Computed values

Ag5Au2SnSb [#44], on the lattice of In5Au2SnSb; DFT-LDA; DOS within ~0.2 eV of EF 0.393 states/eV per atom
HfHgGa2 [P4/mmm]; HSEsol; DOS within ~0.2 eV of EF 0.275 states/eV per atom; Fermi velocity averaged over the Fermi surface 8.670 10⁵ m/s
BaYFe4P4 [#123], at 3 GPa; hybrid DFT (HSE06); DOS within ~0.2 eV of EF 0.361 states/eV per atom; Hill shear modulus 101.5 GPa; Hill Young's modulus EH 244.6 GPa; elastic constant C11 338.3 GPa; elastic constant C12 74.93 GPa; elastic constant C13 76.91 GPa
Hf3B2N [P-3m1]; r2SCAN+SOC; DOS within ~0.2 eV of EF 0.258 states/eV per atom